First-principles data

According to r2SCAN meta-GGA, Li2HfF6 (P-31m) (at 3 GPa) has a wavenumber of the lowest-lying optical phonon at the Brillouin zone centre (negative if imaginary) of 151.6 cm-1, an average ε_∞ of 2.261, an isotropically averaged refractive index n(λ → ∞) of 1.504 and a double refraction (n_e − n_o) of 0.006.